| Compound | Space group | Case | Method | Remark | Substitution energy [eV] |
|---|---|---|---|---|---|
| Mo4SSe7 | Pm | Sb substituting for Se (site 5 of 7), 1 in 14 | DFT-LDA | doubtful: it includes the strain energy of another functional's geometry | 2.0 |
| trigonal CdZn₅S₆ | P3m1, no. 156 | S-site P (site 2 of 6), on 1 of 18 sublattice sites | GGA-PBEsol | - | 2.3 |